r²SCAN run on orthorhombic Li6Sr3Nb2O11 (lithium strontium niobium oxide) (Pmma, no. 51) finished: highest lattice vibrational frequency = 828 cm-1, highest zone-center longitudinal optical phonon frequency = 823 cm-1, average phonon frequency = 354 cm-1, Debye temperature from the first moment of the phonon density of states = 679 K, largest phonon band gap = 23 cm-1, zero-point energy (ZPE) = 65.8 meV atom⁻¹
HSE06 + SOC run on Ag2CdSiTe4 (I-42m), holes finished: max. power factor/τ (Seebeck magnitude ≥ 100 μV/K, T = 300 K) = 5.1 ×10¹⁰ W/(m K² s), max. power factor/τ (Seebeck magnitude ≥ 100 μV/K, T = 600 K) = 23 ×10¹⁰ W/(m K² s)
r²SCAN run on hexagonal Mg2PtSi (magnesium platinum silicide) (P6_3/mmc, no. 194) finished: unscreened plasma frequency = 4.6 eV, root mean square electron velocity on the Fermi surface = 0.83 ×10⁶ m/s, DOS at EF summed over both spin channels = 0.20 per eV per atom, Eliashberg coupling constant λ = 0.29, λtr = 0.25, phonon energy at which the cumulative transport electron-phonon coupling reaches half its total = 16 meV
HSE run on FeIn2AlO6 (R3) finished: optical permittivity ε_opt = 4.29, refraction index = 2.07, optical birefringence = 0.075, normal-incidence reflectivity from ε∞ = 0.122, electronic polarizability = 13.5 Å³ per formula unit
r²SCAN run on rhombohedral Sr3IrO6 (strontium iridium oxide) (R-3, no. 148), calculated at 300 K finished: phononic part of the thermal conductivity for heat flow along the crystallographic a axis = 6.0 W/mK, phonon thermal conductivity along b = 6.0 W/mK, lattice thermal conductivity along the c axis = 5.0 W/mK
r²SCAN+rVV10 run on monoclinic SrTe2F10 (C2/c, no. 15) (remark: without LO-TO splitting) finished: ω_max(Γ) = 621 cm-1
r²SCAN run on Ag2CdGeS4 (I-42m) finished: root mean square atomic displacement (S, ∥ c, 298 K) = 0.125 Å, u_rms of S perpendicular to c at 298 K = 0.132 Å
r²SCAN run on rhombohedral RhRuF6 (rhodium ruthenium fluoride) (R-3, no. 148), calculated at 300 K finished: median mean free path (MFP) of heat-conducting phonons = 51 nm, median vg of heat-carrying phonons = 3.6 km s⁻¹, median τph (heat carriers) = 13 ps